First-principles data

r2SCAN+U run on Ti2VO3(PO4) (space group P1) finished: V/N = 12 A^3/atom
r2SCAN run on Al₂O₆W (space group P4₂/mnm, tetragonal) finished: ∂Eg/∂p = 0.1 meV/GPa, calculated bandgap volume deformation potential αV = -0.02 eV, calculated direct-gap volume deformation potential aV = -0.02 eV, bulk modulus −V(∂P/∂V) = 240 GPa
r2SCAN run on CaS₄Sc₂ (space group Pnma, orthorhombic) finished: C44 = 49.7 GPa, C55 = 33.0 GPa, C66 = 34.3 GPa
r2SCAN run on Mg8Zn2Sn (space group C2/m) finished: C44 = 24.7 GPa, C55 = 9.8 GPa, C66 = 23.1 GPa, C15 = -6.8 GPa, C25 = 3.2 GPa, C35 = -3.7 GPa